Calculated properties

r2SCAN+D3(BJ) run on Mo2SSe2Te (space group Pm, #6) finished: lattice constant a = 5.746 Å, lattice constant b = 3.324 Å, lattice constant c = 13.19 Å, density = 6.717 g/cm³, mean distance to the nearest neighbour = 2.519 Å, β of the conventional cell = 90.01 °